Simulation summary

According to PET-OMat-S (machine-learned potential), Sr2Au2SiGe (Pmm2) has a bulk modulus B0 of 55 GPa.
According to PBE, IrPtAl2 (P4/mmm) (+1% biaxial strain in the (001) plane) has a lowest optical phonon frequency at Γ (imaginary shown as negative) of 54.48 cm^-1.
At the HSEsol level, Na₅MnO₄ (Pmn2₁, no. 31) (FM state) shows a net magnetization of 0.40 μB per atom.
At the PBE level, Tb10Mn6In3Al (R3) shows a unit-cell edge length a of 13.97 Å and a length of lattice vector c of 8.594 Å.